DFT results

crystal  space group  method  remark  E_f [eV/atom]
monoclinic Mg2CdZnS4  No. 8  r²SCAN  doubtful: it includes the strain energy of another functional's geometry  -1.26
rhombohedral Mg3WO6  No. 148  GGA-PBEsol  -  -2.57